Simulation summary

Task: estimate the DFT-r2SCAN result for cubic Li-Ru-In compound LiRuIn2 (Fm-3m) (remark: not checked against measurements).
Answer: spin-summed Fermi surface area 30.9 Å⁻², ⟨v_F⟩ 7.48 ×10⁵ m/s and density of states at the Fermi level 0.481 states/(eV atom)

Task: estimate the DFT-r2SCAN result for a free-standing 1.04 nm thick (100) film of RhAl (Pm-3m) (7 atomic layers, both faces Al-terminated) (remark: the relaxation wasn't fully converged; magnetic here, unlike the bulk, perhaps spuriously; functionals differ widely on its moments).
Answer: density of states at the Fermi level 0.481 states/(eV atom)

Q: What does ωB97M-V//r2SCAN+rVV10 give for the reaction Hf(MeCp)2Me2 → Hf(MeCp)2Me* + Me* (Hf(MeCp)2Me2 = dimethylbis(methylcyclopentadienyl)hafnium) on amorphous HfO2 with 6.7 OH per nm² (1.19 nm² cell) (remark: r2SCAN+rVV10 missed its lab check on barriers; a lower path may exist; crowded by its periodic images; one patch of a glass that a learned potential made; other bonds change too)?
A: The energy barrier with respect to the adsorbed state is 1.56 eV.

Task: estimate the r2SCAN+rVV10 result for the reaction SiCl2(g) + H* → SiHCl2* (insertion in a surface bond) at a surface Ge atom next to Si on H-covered Si(001)-2×1 (2.36 nm² cell).
Answer: change in activation energy on including ZPE, with the adsorbed state as the initial state -0.02 eV, ZPE correction to the transition state energy, referenced to the separated reactants -0.01 eV, ZPE(adsorbed state before reaction) − ZPE(separated reactants) 0.02 eV and ΔE_ZPE of the product state, referenced to the separated reactants 0.08 eV

Task: estimate the r2SCAN+rVV10 result for the reaction LaCl3(PMe3)* + PMe3(g) → LaCl3(PMe3)2* at a top La atom (originally bonded to 6 O) on pristine hexagonal La2O3(0001) (A = 1.20 nm² per surface cell) (remark: not checked against measurements; a state may be metastable; the last uptake includes an O atom's return to its site).
Answer: ligand uptake energy (negative = exothermic) -0.53 eV

Task: estimate the r2SCAN+rVV10 result for InMe3 adsorbed on hydroxylated wurtzite ZnO(10-10), with 3.0 terminal OH, 3.0 bridging OH and 3.0 H2O per nm² (coverage 0.75 per nm², intact) (remark: a bond of the surface opens).
Answer: shortest In(adsorbate)-O(surface) bond length 2.26 Å and largest adsorption-induced change in In-C bond length 0.038 Å

Q: What does DFT-PBEsol give for anatase TiO2 co-doped with 1 La and 1 Ta on Ti sites per 8 formula units (most favorable arrangement found, no external stress) (remark: the same calculation in r2SCAN+rVV10 missed its lab check; the rutile cell is partly reconstructed; these methods wrongly put other TiO2 phases below rutile)?
A: The E − E_rutile is -88.1 meV per formula unit.

Q: What does LAK on r2SCAN geometries give for an In atom (with a share of the trapped electrons; neighbours O at 2.16, 2.24 and 2.33 Å; nearest metal Zn at 2.65 Å; 4.11 Å from the defect) at an O vacancy holding one H (charge -1; as H on metal; the missing O was bonded to 1 Ga and 3 Zn; nearest metals Ga at 1.7 Å, Zn at 2.0 Å, Zn at 2.5 Å, Zn at 2.6 Å and Zn at 3.3 Å) in amorphous phase of In-Ga-Zn-O with 1:1:4 cation stoichiometry (remark: such values missed their lab check, which had only other elements; a learned potential made the glass; it may ionize in a larger cell; metals trap two of the electrons, and in HSE06 such forms are almost never as stable as charge +1; includes a lasting rearrangement of the glass)?
A: The nuclear quadrupole interaction constant C_Q(¹¹⁵In) is -382 MHz and the electric-field-gradient (EFG) asymmetry η is 0.13.

Q: What does DFT-HSE06 give for Ta in an interstitial position (Ta_i) in triclinic ordered Hf0.5Zr0.5O2 (P-1) (alloy with an ordered atomic arrangement) (remark: a lower state may be missing; spin-orbit coupling matters here, and is left out; less sure for a partly filled d or f shell; the host's gap may be too narrow; this method missed its lab check)?
A: The (3+/4+) thermodynamic transition level above the valence band edge is 3.03 eV, the (3+/4+) thermodynamic transition level below the conduction band edge is 2.42 eV, the (2+/3+) thermodynamic transition level above the valence band edge is 3.37 eV, the (2+/3+) thermodynamic transition level below the conduction band edge is 2.08 eV, the (1+/2+) thermodynamic transition level above the valence band edge is 4.06 eV and the (1+/2+) thermodynamic transition level below the conduction band edge is 1.39 eV.

Q: What does transition-state theory with Eckart tunneling on PW6B95-D3(BJ)//ωB97X-D3(BJ) give for the gas-phase abstraction InCl3 + CH3 → InCl2 + CH3Cl?
A: The log10 rate constant (cm3 molecule-1 s-1, 100 °C, high-P limit) is -16.9, the log10 rate constant (cm3 molecule-1 s-1, 200 °C, high-P limit) is -15.8, the log10 rate constant (cm3 molecule-1 s-1, 300 °C, high-P limit) is -15.1 and the log10 rate constant (cm3 molecule-1 s-1, 400 °C, high-P limit) is -14.5.

Task: estimate the ωB97X-D3(BJ) result for the gas-phase oxidative addition Ir(C2H4)(acac) + SiH4 → IrH(C2H4)(SiH3)(acac) (acac: acetylacetonate).
Answer: distance in the product between the formerly bonded Si and H atoms 2.00 Å, MBO of the broken Si–H bond in the product 0.24, interatomic distance R(Ir-Si) of the newly created bond in the product 2.29 Å, Mayer bond order (MBO) of the newly formed Ir–Si bond in the product 1.02, interatomic distance R(Ir-H) of the newly created bond in the product 1.58 Å and Mayer bond order (MBO) of the newly formed Ir–H bond in the product 0.74

Q: What does HSE06+rVV10 on r2SCAN+rVV10 geometries give for one Sn atom on a free-standing trigonal-prismatic (1H) MoS2 monolayer lacking one S atom in the upper face and the S atom directly beneath it (remark: not checked against measurements; the top is a crossing of two electronic states; assumes that the spin changes freely)?
A: The ΔE‡ for passage through the sheet, relative to the landing site is 3.24 eV.

Q: What does DFT-r2SCAN give for the Te vacancy at the intrinsic stacking fault on (111) in cubic zinc telluride (F-43m) (defect charge of 0) (remark: not checked against measurements; a lower structure may be missing)?
A: The segregation energy at the site closest to the fault plane (negative = bound) is -0.007 eV.

Task: estimate the DFT-r2SCAN result for an O-on-P substitution (O_P) in cubic gallium monophosphide (defect charge of +1).
Answer: Ga Bader charge averaged over 3 atoms located 2.0 Å from the center of the defect 1.00 e, q_Bader(Ga) for one atom 3.1 Å from the defect center 0.78 e, P Bader charge averaged over 3 atoms located 3.5 Å from the center of the defect -0.80 e, P Bader charge averaged over 6 atoms located 3.8 Å from the center of the defect -0.80 e and P Bader charge averaged over 3 atoms located 4.2 Å from the center of the defect -0.79 e

Task: estimate the HSE06 ΔSCF result for a Si atom (bonded to 4 Si at 2.35 to 2.37 Å; 1.7 Å into the Si from the interface) in a stack of SiO2/Si(111) (model 2) (remark: atoms' shifts narrowly missed their lab check; one small model of the interface; the frozen core made Si's shifts 12% too large in test molecules).
Answer: ΔE_B(Si 2p) referenced to the average line position inside the silicon -0.16 eV

Q: What does DFT-r2SCAN give for a Ga atom (neighbours O at 1.85, 1.87, 1.92 and 1.97 Å; nearest metal Ga at 2.92 Å; 2.21 Å from the defect) at an O vacancy (charge +1; the missing O was bonded to 3 Ga; nearest metals Ga at 1.6 Å, Ga at 1.9 Å, Ga at 2.2 Å, Zn at 3.4 Å and Ga at 3.5 Å) in amorphous gallium-zinc oxide (2:1 Ga:Zn) (remark: a learned potential made the glass; this form is never the stable one in HSE06)?
A: The integrated s spin density within the atom's PAW sphere is 0.001 electrons, the p-orbital spin population in the atom's PAW sphere is 0.007 electrons and the atomic d spin population ρ_d within the PAW radius is 0.005 electrons.

Q: What does ωB97X-D3(BJ) give for the entrance-channel complex of the gas-phase AlH(CH3)2 + OH → AlH(CH2)(CH3) + H2O abstraction (in the doublet electronic state)?
A: The C-H internuclear distance for the bond broken in going from reactants to products is 1.09 Å, the carbon-hydrogen bond order from Mayer analysis for the bond that the reaction breaks is 0.95, the O-H bond distance (bond that forms during the reaction) is 3.11 Å and the Mayer bond index of the O-H bond that the reaction creates is 0.00.

Q: What does transition-state theory on r2SCAN+rVV10 give for the reaction B-N + H2 → B-H + H-N of one molecule with one B-N bond in amorphous sp²-bonded BN (at one 1.45 Å bond picked as typical, with the attacked B bonded to 3 N, and the leaving N to 3 B at angles of 116° and 130° to the bond) (remark: not checked against measurements; the glass is a bond-switching model; the attacked bond doesn't fully break; no tunnelling or back reaction)?
A: The log10 prefactor (s⁻¹, incl. ZPE term, 900 °C) is 12.5.

Task: estimate the HSE06 ΔSCF on r2SCAN geometries result for F on O's site next to Zr on Si's site in alpha-quartz SiO2 (P3221) (charge +1, atom: F with 1 Si at 1.59 Å, part of the defect) (remark: such values missed their lab check, which had only other elements).
Answer: F 1s core-level shift with respect to F_O in the +1 charge state -3.26 eV

Q: What does DFT-r2SCAN give for a Mg-on-Al substitution (Mg_Al) in zinc blende aluminium arsenide (defect charge of -1)?
A: The distance of the magnesium atom from its nominal lattice position is 0.00 Å.

Task: estimate the DD-r2SCAN result for an Ir-on-Si substitution (Ir_Si) in 4H-carborundum (at a hexagonal (h) Si lattice site, total spin moment 1 μB in the 0 charge state and 2 μB in the -1 charge state) (remark: from an extrapolated curve; such barriers missed their lab check, and real ones can be far lower).
Answer: classical barrier for electron capture at charge state 0 (configuration-coordinate diagram) 0.46 eV

Q: What does optB88-vdW//rev-vdW-DF2 give for COOH on the (110) surface of molybdenum precovered with 5.3 bromine atoms per nm² (lateral cell area: 1.12 nm²) (remark: the same calculation in rev-vdW-DF2 missed its lab check on clean surfaces; the layer rearranges into a higher form than its reference, and a lower one may exist)?
A: The energy of formation from H2O(g), CH4(g) and H2(g) is 0.88 eV and the change in adsorbate binding energy from the clean surface (positive = weakened, negative = strengthened) is 0.36 eV.

Task: estimate the ωB97M-V/SMD//B3LYP-D4 with no outer waters result for aqueous [NbOCl2(OH)(H2O)2] (distorted octahedral, singlet).
Answer: IAO partial charge of Nb 1.60 e, mean partial charge per chlorine ligand in the intrinsic atomic orbital basis -0.49 e, O(oxo) IAO charge -0.59 e, net charge of the coordinated OH group in the intrinsic atomic orbital basis -0.32 e, average H2O ligand charge (IAO) 0.15 e and net atomic charge of the most positive H from IAO population analysis 0.443 e

Task: estimate the rev-vdW-DF2//r2SCAN+rVV10 result for the reaction RuCp2 → C10H9Ru* + H* (by C-H scission, and then H2O leaves to the gas, taking the surface's OH with it; RuCp2 = bis(cyclopentadienyl)ruthenium) on Cu2O(100) surface bearing 5.6 bridging OH groups per nm², representing the native oxide of copper (slab cell with a surface area of 1.43 nm²) (remark: r2SCAN+rVV10 missed its lab check on barriers; a lower path may exist).
Answer: energy barrier with respect to the adsorbed state 1.48 eV and E_TS relative to the separated reactants 0.82 eV

Q: What does DFT-PBEsol give for the band of the skeletal bend at Al bonded to six O (mixed with the Al-O stretch of OH bonded to two Al and Mo; Al-O stretch of O bonded to two Al and Mo; one mode per cell) at the reacting site after the step O-H* + O-MoF5* → (O)2MoF4* + HF (earlier: MoF6 binds at O-H and loses F as HF) on hydroxylated α-Al2O3(0001) with a bridging OH density of 15.3 nm⁻² (A_cell = 1.4 nm²) (remark: not checked against measurements; the product may have lower forms; less sure, as it couples to atoms that were held)?
A: The infrared intensity per cell for polarization perpendicular to the surface is 8.5 km/mol.

Q: What does LAK on r2SCAN geometries give for an In atom (neighbours O at 2.17, 2.17, 2.18, 2.19, 2.25 and 2.25 Å; nearest metal Zn at 2.98 Å; 4.71 Å from the defect) at an O vacancy (charge +1; the missing O was bonded to 4 Zn; nearest metals Zn at 1.9 Å, Zn at 2.0 Å, Zn at 2.3 Å, Zn at 2.5 Å and Zn at 2.6 Å) in amorphous phase of In-Ga-Zn-O with 1:3:6 cation stoichiometry (remark: not checked against measurements; a learned potential made the glass; it may ionize in a larger cell; the isotropic part lacks core polarization; this form is never the stable one in HSE06)?
A: The ¹¹⁵In isotropic hyperfine coupling constant is 101 MHz, the principal ¹¹⁵In hyperfine coupling constant of least magnitude is 100 MHz, the middle eigenvalue of the In-115 hyperfine matrix (ordered by magnitude) is 101 MHz and the strongest principal hyperfine coupling to the indium-115 nucleus is 102 MHz.

Q: What does HSE06 on r2SCAN+rVV10 geometries give for GaN:Mg,Nb (25 and 12.5 cat%, respectively), layered hexagonal structure with the layers fixed flat (unstressed, disorder represented by a single Ga30Mg12Nb6N48 quasirandom cell) (remark: not checked against measurements)?
A: The ΔE_VBM with respect to the wurtzite phase (aligned at anion sites) is -0.02 eV and the conduction band minimum relative to that of the wurtzite phase, anion-aligned is -0.43 eV.

Task: estimate the r2SCAN-D4//ωB97X-D3(BJ) result for the gas-phase dissociative electron attachment e⁻ + HfMe3 → HfMe2⁻ + CH3 (remark: not checked against measurements).
Answer: thermochemical threshold E_th(0 K) 2.69 eV

Q: What does LAK on r2SCAN geometries give for an O atom (bonded to 2 Ga and 1 Zn; 2.78 Å from the defect) at an O vacancy (charge 0; the missing O was bonded to 1 In, 1 Ga and 1 Zn; nearest metals Ga at 1.5 Å, In at 1.9 Å, Zn at 3.0 Å, Zn at 3.4 Å and Zn at 3.7 Å) in a-InGaZnO4 (low density, 5.24 g/cc) (remark: such values missed their lab check; a learned potential made the glass)?
A: The ¹⁷O NMR quadrupolar coupling parameter C_Q is 5.00 MHz.

Task: estimate the DFT-r2SCAN result for the extrinsic stacking fault on (111) in BeSe (F-43m) (remark: not checked against measurements).
Answer: fault energy per unit area 35.5 mJ/m² and unrelaxed fault energy 37.4 mJ/m²

Q: What does HSE06 on r2SCAN geometries give for cubic SiC (3C, F-43m) doped with 7.6×10²⁰ cm⁻³ Al (1.56% of the Si sites) (periodic neutral impurities, r2SCAN lattice of the undoped host, spin-orbit coupling neglected) (remark: this method missed its lab check)?
A: The calculated band gap change of the undoped host at the same hole concentration in a jellium background is -0.006 eV, the Drude effective mass of the pure host with as many valence-band holes on a homogeneous negative background is 0.659 m0 and the unscreened plasma frequency ħω_p (undoped host, same hole density, compensating jellium) is 1.26 eV.

Task: estimate the harmonic transition-state theory on rev-vdW-DF2 result for the splitting of adsorbed SiHBr3 into adsorbed SiBr3 and one hydrogen adatom on the silicon-terminated (10-11) plane of hexagonal MoSi2 (remark: this method missed its lab check on barriers; DFT didn't follow the whole path).
Answer: 200 °C forward rate constant, log10(k/s⁻¹) 10.3, 300 °C forward rate constant, log10(k/s⁻¹) 10.7, 400 °C forward rate constant, log10(k/s⁻¹) 11.0 and log10 of the reactive uptake coefficient per gas-surface collision at T = 300 °C -2.0